According to LC-ωPBE-D3(BJ)/SMD//B3LYP-D4, the aqueous cleavage of the Ge-Ge bond of Ge(OGeH3)3-GeH3 (a cluster model of germanium under its native oxide) by OH⁻ (3 further explicit waters, etchant at 1 mol/L, associative path) (remark: this method missed its lab check; the change with temperature is unreliable; ωB97M-V's barriers for Ge and SiGe are far above those from measured etch rates) has a log10 of the Eyring rate per bond in s⁻¹ (80 °C, 1 mol/L of etchant) of -2.5.
At the LC-ωPBE-D3(BJ)/SMD//B3LYP-D4 level, Si–O bond cleavage in Si(OH)<sub>3</sub>-OSiH<sub>3</sub> (a cluster model of SiO<sub>2</sub>) by NH<sub>3</sub> in aqueous solution (extra explicit waters: 3, etchant: 1 M, mechanism: associative) (remark: this method missed its lab check; the change with temperature is unreliable) shows a log10 of the Eyring rate per bond in s⁻¹ (80 °C, 1 mol/L of etchant) of -6.0.
According to ωB97M-V/C-PCM//B3LYP-D4, the cleavage of the Si-N bond in Si(NH<sub>2</sub>)<sub>3</sub>-NHSiH<sub>3</sub> (Si3N4 cluster model) by aqueous HF in the presence of HCl (1 M pre-complexed etchant, +3 explicit H2O, associative route) (remark: this method missed its lab check; the change with temperature is unreliable; probably overstates the barrier, as another protonated group would leave first; ωB97M-V's Si-N barriers are far below those from measured etch rates) has a log10 of the Eyring rate per bond in s⁻¹ (80 °C, 1 mol/L of preassociated etchant) of 4.4.
At the LC-ωPBE-D3(BJ)/SMD//B3LYP-D4 level, aqueous-phase scission of the silicon–oxygen bond in Si(OH)F<sub>2</sub>-OSiH<sub>3</sub> (a molecular model for SiO<sub>2</sub>) by the HF<sub>2</sub>⁻ ion (extra explicit waters: 2, etchant: 1 M, mechanism: associative) (remark: this method missed its lab check; the change with temperature is unreliable) shows a log10 of the Eyring rate per bond in s⁻¹ (80 °C, 1 mol/L of etchant) of 6.0.
At the ωB97M-V/C-PCM//B3LYP-D4 level, the aqueous cleavage of the Si-F bond of SiH3-F by water (helped by HF) (3 further explicit waters, etchant at 1 mol/L, associative path) (remark: this method missed its lab check; the change with temperature is unreliable) shows a log10 of the Eyring rate per bond in s⁻¹ (80 °C, 1 mol/L of etchant) of 1.5.
At the PBE0-D3(BJ)/SMD//B3LYP-D4 level, the aqueous oxidation of the Si-C bond of Si(OH)3-CH2SiH3 (a cluster model of SiC or SiCO) by H2O2 with F⁻ (extra explicit H2O: 3, etchant: 1 M and preassociated, oxidation: multistep) (remark: this method missed its lab check; the change with temperature is unreliable) shows a log10 of the Eyring rate per bond in s⁻¹ (80 °C, 1 mol/L of preassociated etchant) of -10.2.
At the r2SCAN-D4/SMD//B3LYP-D4 level, the aqueous reaction in which HO<sub>2</sub>⁻ oxidizes the silicon–silicon bond of SiH(OH)-Si on an edge of the hydrogen-capped ten-silicon cage representing the silicon (100) face (microsolvated by 3 additional H2O, c(etchant) = 1 mol/L, oxidation in multiple steps) (remark: this method missed its lab check; the change with temperature is unreliable) shows a log10 of the Eyring rate per bond in s⁻¹ (80 °C, 1 mol/L of etchant) of 6.9.
At the PBE0-D3(BJ)/SMD//B3LYP-D4 level, the aqueous oxidation of the Si-Si bond of SiH-Si under the dimer of a nine-atom cage cut from Si(100) and capped with H (a cluster model of silicon) by peracetic acid (3 further explicit waters, etchant at 1 mol/L, one-step oxidation) (remark: this method missed its lab check; the change with temperature is unreliable) shows a log10 of the Eyring rate per bond in s⁻¹ (80 °C, 1 mol/L of etchant) of -3.6.
According to ωB97M-V/C-PCM//B3LYP-D4, aqueous-phase Si–Cl scission of SiCl(OH)<sub>2</sub>-Cl by the HF<sub>2</sub>⁻ ion (extra explicit waters: 3, etchant: 1 M, mechanism: associative) (remark: this method missed its lab check; the change with temperature is unreliable) has a log10 of the Eyring rate per bond in s⁻¹ (80 °C, 1 mol/L of etchant) of 6.8.
At the ωB97M-V/C-PCM//B3LYP-D4 level, Mo–O hydrolysis (cluster: MoO<sub>2</sub>(OH)-OMoO<sub>2</sub>OH, model for: MoO<sub>3</sub>, reagent and solvent: water) (hydrolysis pathway, in pure water, 3 extra water molecules treated explicitly) (remark: this method missed its lab check; the change with temperature is unreliable; rough, as its top isn't a saddle; the metal has fewer neighbors than in many solids, so may react far more easily than its film; the metal may hold too few waters; ωB97M-V's barriers on metals are below measured ones; forms with a further bridge, which can be much lower, were left out) shows a log10 of the Eyring rate per bond in s⁻¹ (80 °C, in pure water) of 6.1 and a log10 of the Eyring rate per bond in s⁻¹ (160 °C, in pure water) of 5.4.
According to LC-ωPBE-D3(BJ)/SMD//B3LYP-D4, the NH<sub>3</sub>-aided reaction of SiF<sub>3</sub>-NHSiH<sub>3</sub> (SiN cluster model) with liquid water to break the Si-N bond (extra explicit waters: 3, etchant: 1 M, mechanism: associative) (remark: this method missed its lab check; the change with temperature is unreliable; ωB97M-V's Si-N barriers are far below those from measured etch rates) has a log10 of the Eyring rate per bond in s⁻¹ (80 °C, 1 mol/L of etchant) of 7.2.
According to PBE0-D3(BJ)/SMD//B3LYP-D4, the aqueous cleavage of the Si-O bond of Si(CH3)(OH)2-OSiH3 (a cluster model of a low-k organosilicate) by F⁻ with NH4⁺ (3 further explicit waters, etchant at 1 mol/L, its parts already together, associative path) (remark: this method missed its lab check; the change with temperature is unreliable) has a log10 of the Eyring rate per bond in s⁻¹ (80 °C, 1 mol/L of preassociated etchant) of 1.5.
According to LC-ωPBE-D3(BJ)/SMD//B3LYP-D4, the aqueous-phase scission of the Si-C linkage by HF in the SiF<sub>3</sub>-CH<sub>3</sub> cluster representing a low-κ SiCOH dielectric (extra explicit waters: 3, etchant: 1 M, mechanism: associative) (remark: this method missed its lab check; the change with temperature is unreliable) has a log10 of the Eyring rate per bond in s⁻¹ (80 °C, 1 mol/L of etchant) of -9.5.
At the DLPNO-CCSD(T)/CBS//B3LYP-D4 plus ωB97M-V/SMD solvation level, H<sub>3</sub>O⁺-promoted acid hydrolysis of the Si-F bond of the halogen-etched Si model cluster Si(SiH<sub>3</sub>)<sub>3</sub>-F in water (no further explicit waters, etchant at 1 mol/L, direct path with no adduct) (remark: this method missed its lab check; the change with temperature is unreliable; with so few waters the separated reactants lie too high, so the etchant seems too reactive) shows a log10 of the Eyring rate per bond in s⁻¹ (80 °C, 1 mol/L of etchant) of -16.8 and a log10 of the Eyring rate per bond in s⁻¹ (160 °C, 1 mol/L of etchant) of -12.4.
According to PBE0-D3(BJ)/SMD//B3LYP-D4, the aqueous cleavage of the Ga-N bond of Ga(OH)2(H2O)-NHGa(OH)2(H2O) (a cluster model of GaN) by HCl (3 further explicit waters, etchant at 1 mol/L, its parts already together, a path on which the metal first binds the new group) (remark: this method missed its lab check; the change with temperature is unreliable; the metal has fewer neighbors than in many solids, so may react far more easily than its film; the metal may hold too few waters; ωB97M-V's barriers on metals are below measured ones; forms with a further bridge, which can be much lower, were left out) has a log10 of the Eyring rate per bond in s⁻¹ (80 °C, 1 mol/L of preassociated etchant) of 3.8.
According to DLPNO-CCSD(T)/CBS//B3LYP-D4 plus ωB97M-V/SMD solvation, Si-C cleavage by HF(aq) in Si(OH)F<sub>2</sub>-CH<sub>2</sub>SiH<sub>3</sub> (cluster model for SiC or SiCO) (extra explicit waters: 3, etchant: 1 M, mechanism: associative) (remark: this method missed its lab check; the change with temperature is unreliable) has a log10 of the Eyring rate per bond in s⁻¹ (80 °C, 1 mol/L of etchant) of -11.7.
According to ωB97M-V/C-PCM//B3LYP-D4, the aqueous cleavage of the Al-F bond of [AlF(H2O)4-F]⁺ by F⁻ (microsolvated by 3 extra waters, 1 mol/L etchant, metal binds the entering ligand first) (remark: this method missed its lab check; the change with temperature is unreliable; ωB97M-V's barriers on metals are below measured ones) has a log10 of the Eyring rate per bond in s⁻¹ (80 °C, 1 mol/L of etchant) of 2.2.
According to ωB97M-V/C-PCM//B3LYP-D4, H<sub>2</sub>O<sub>2</sub>-mediated oxidation of the SiGe model compound Ge(SiH<sub>3</sub>)<sub>2</sub>(OH)–H at the Ge–H bond in water (oxidation by a one-step mechanism, 1 mol dm⁻³ etchant, 3 explicit water molecules added) (remark: this method missed its lab check; the change with temperature is unreliable; B3LYP-D4 and ωB97M-V disagree, so the saddle may be misplaced; probably too high, as this functional overestimates saddles with a long O-O bond; ωB97M-V's barriers for Ge and SiGe are far above those from measured etch rates) has a log10 of the Eyring rate per bond in s⁻¹ (80 °C, 1 mol/L of etchant) of -11.6.
At the LC-ωPBE-D3(BJ)/SMD//B3LYP-D4 level, the aqueous reaction of HF with Si(NH<sub>2</sub>)(OH)<sub>2</sub>–NHSiH<sub>3</sub> (a molecular model of silicon nitride) to cleave the Si–N linkage (extra explicit waters: 3, etchant: 1 M, mechanism: associative) (remark: this method missed its lab check; the change with temperature is unreliable; probably overstates the barrier, as another protonated group would leave first; ωB97M-V's Si-N barriers are far below those from measured etch rates) shows a log10 of the Eyring rate per bond in s⁻¹ (80 °C, 1 mol/L of etchant) of 4.2.
According to LC-ωPBE-D3(BJ)/SMD//B3LYP-D4, the aqueous cleavage of the Si-B bond of SiH2(OH)-BH3⁻ (a cluster model of boron-doped silicon) by water (in neat water with 3 additional explicit waters, direct route without adduct formation) (remark: this method missed its lab check; the change with temperature is unreliable) has a log10 of the Eyring rate per bond in s⁻¹ (80 °C, in pure water) of -9.1 and a log10 of the Eyring rate per bond in s⁻¹ (160 °C, in pure water) of -6.5.
According to ωB97M-V/C-PCM//B3LYP-D4, aqueous-phase scission of the silicon–germanium bond in SiH<sub>2</sub>(OH)-Ge(GeH<sub>3</sub>)<sub>3</sub> (a molecular model for SiGe) by the HF<sub>2</sub>⁻ ion (extra explicit waters: 3, etchant: 1 M, mechanism: associative) (remark: this method missed its lab check; the change with temperature is unreliable; ωB97M-V's barriers for Ge and SiGe are far above those from measured etch rates) has a log10 of the Eyring rate per bond in s⁻¹ (80 °C, 1 mol/L of etchant) of 2.4.
At the LC-ωPBE-D3(BJ)/SMD//B3LYP-D4 level, aqueous-phase scission of the silicon–oxygen bond in Si(OH)<sub>2</sub>F-OSi(OH)<sub>3</sub> (a molecular model for SiO<sub>2</sub>) by the OH⁻ ion (extra explicit waters: 4, etchant: 1 M, mechanism: associative) (remark: this method missed its lab check; the change with temperature is unreliable) shows a log10 of the Eyring rate per bond in s⁻¹ (80 °C, 1 mol/L of etchant) of 7.1.
According to ωB97M-V/C-PCM//B3LYP-D4, the H<sub>3</sub>O⁺-assisted cleavage of the Si–N bond of Si(NH<sub>2</sub>)<sub>3</sub>-NHSiF<sub>3</sub> (a Si3N4 model cluster) by HF in water (1 M pre-complexed etchant, +3 explicit H2O, associative route) (remark: this method missed its lab check; the change with temperature is unreliable; probably overstates the barrier, as another protonated group would leave first; ωB97M-V's Si-N barriers are far below those from measured etch rates) has a log10 of the Eyring rate per bond in s⁻¹ (80 °C, 1 mol/L of preassociated etchant) of -1.2.
According to ωB97M-V/C-PCM//B3LYP-D4, the aqueous cleavage of the Zn-O bond of Zn(OH)(H2O)2-OZn(OH)(H2O)2 (a cluster model of an oxide of In, Ga, Zn or Sn, such as IGZO or ITO) by acetic acid (microsolvated by 3 extra waters, 1 mol/L etchant, metal binds the entering ligand first) (remark: this method missed its lab check; the change with temperature is unreliable; the metal has fewer neighbors than in many solids, so may react far more easily than its film; the metal may hold too few waters; ωB97M-V's barriers on metals are below measured ones; forms with a further bridge, which can be much lower, were left out) has a log10 of the Eyring rate per bond in s⁻¹ (80 °C, 1 mol/L of etchant) of 8.1.
At the r2SCAN-D4/SMD//B3LYP-D4 level, the aqueous Si–Ge oxidation reaction between H<sub>2</sub>O<sub>2</sub> and the Si(GeH<sub>3</sub>)(OH)<sub>2</sub>–GeH<sub>3</sub> molecular cluster model of SiGe (microsolvated by 3 additional H2O, c(etchant) = 1 mol/L, oxidation in multiple steps) (remark: this method missed its lab check; the change with temperature is unreliable; ωB97M-V's barriers for Ge and SiGe are far above those from measured etch rates) shows a log10 of the Eyring rate per bond in s⁻¹ (80 °C, 1 mol/L of etchant) of 3.3.
According to PBE0-D3(BJ)/SMD//B3LYP-D4, aqueous-phase scission of the gallium–arsenic bond in Ga(OH)<sub>2</sub>(H<sub>2</sub>O)-AsH<sub>2</sub> (a molecular model for GaAs) by the HF<sub>2</sub>⁻ ion (microsolvated by 3 extra waters, 1 mol/L etchant, metal binds the entering ligand first) (remark: this method missed its lab check; the change with temperature is unreliable; the metal has fewer neighbors than in many solids, so may react far more easily than its film; the metal may hold too few waters; ωB97M-V's barriers on metals are below measured ones) has a log10 of the Eyring rate per bond in s⁻¹ (80 °C, 1 mol/L of etchant) of 1.3.
At the r2SCAN-D4/SMD//B3LYP-D4 level, the splitting of the Ge-H bond of the SiGe model compound GeH(SiH<sub>3</sub>)(OH)-H by the F⁻ anion in water (extra explicit waters: 3, etchant: 1 M, mechanism: associative) (remark: this method missed its lab check; the change with temperature is unreliable; rough, as its top isn't a saddle; ωB97M-V's barriers for Ge and SiGe are far above those from measured etch rates) shows a log10 of the Eyring rate per bond in s⁻¹ (80 °C, 1 mol/L of etchant) of -8.9.
At the LC-ωPBE-D3(BJ)/SMD//B3LYP-D4 level, the aqueous oxidation of the Si-B bond of Si(OH)3-BH3⁻ (a cluster model of boron-doped silicon) by H2O2 (oxidation by a one-step mechanism, 1 mol dm⁻³ etchant, 3 explicit water molecules added) (remark: this method missed its lab check; the change with temperature is unreliable; B3LYP-D4 and ωB97M-V disagree, so the saddle may be misplaced) shows a log10 of the Eyring rate per bond in s⁻¹ (80 °C, 1 mol/L of etchant) of -13.9.
According to LC-ωPBE-D3(BJ)/SMD//B3LYP-D4, the SiH(OH)-Si + F⁻ reaction in water (Si–Si cleavage, (100)-like edge of the H-capped Si10 cage) (extra explicit waters: 3, etchant: 1 M, mechanism: associative) (remark: this method missed its lab check; the change with temperature is unreliable) has a log10 of the Eyring rate per bond in s⁻¹ (80 °C, 1 mol/L of etchant) of 1.0.
According to r2SCAN-D4/SMD//B3LYP-D4, the reaction of InF<sub>2</sub>(H<sub>2</sub>O)–OIn(OH)<sub>2</sub>(H<sub>2</sub>O) (model compound for In<sub>2</sub>O<sub>3</sub>) with HF and the H<sub>3</sub>O⁺ ion that cleaves the In–O linkage in water (3 extra explicit H2O, [preassociated etchant] = 1 M, via initial coordination of the entering group to the metal) (remark: this method missed its lab check; the change with temperature is unreliable; rough, as its top isn't a saddle; the metal has fewer neighbors than in many solids, so may react far more easily than its film; the metal may hold too few waters; ωB97M-V's barriers on metals are below measured ones; forms with a further bridge, which can be much lower, were left out) has a log10 of the Eyring rate per bond in s⁻¹ (80 °C, 1 mol/L of preassociated etchant) of 3.5.
At the PBE0-D3(BJ)/SMD//B3LYP-D4 level, the aqueous Al–Sb oxidation reaction between H<sub>2</sub>O<sub>2</sub> and the Al(OH)<sub>2</sub>(H<sub>2</sub>O)–SbH<sub>2</sub> molecular cluster model of AlSb (microsolvated by 3 additional H2O, c(etchant) = 1 mol/L, oxidation in multiple steps) (remark: this method missed its lab check; the change with temperature is unreliable; the metal has fewer neighbors than in many solids, so may react far more easily than its film; the metal may hold too few waters; ωB97M-V's barriers on metals are below measured ones) shows a log10 of the Eyring rate per bond in s⁻¹ (80 °C, 1 mol/L of etchant) of 5.9.
At the LC-ωPBE-D3(BJ)/SMD//B3LYP-D4 level, the aqueous cleavage of the Si-O bond of Si(OSiH3)2(OH)-OSiH3 (a cluster model of SiO2) by water (helped by HF) (3 further explicit waters, etchant at 1 mol/L, associative path) (remark: this method missed its lab check; the change with temperature is unreliable) shows a log10 of the Eyring rate per bond in s⁻¹ (80 °C, 1 mol/L of etchant) of -1.3.